[DFT-HSE06] anatase titanium dioxide, Mn_Ti, spin-5/2 center with net charge -2 and nearly D2d geometry: net unpaired spin on all manganese atoms combined = 4.53 electrons, net unpaired spin on all oxygen atoms combined = 0.26 electrons, net unpaired spin on all titanium atoms combined = 0.21 electrons
[DD-PBE0 on HSE06 geometries] tetragonal STO [I4/mcm], Mn_Ti, defect charge 0, electron spin 3/2, point symmetry ~C1 (remark: some of the distortion may be the host's own; its structure isn't quite that of the measured centre): net unpaired spin on all manganese atoms combined = 2.81 electrons, net unpaired spin on all oxygen atoms combined = 0.17 electrons, net unpaired spin on all strontium atoms combined = 0.01 electrons, net unpaired spin on all titanium atoms combined = 0.01 electrons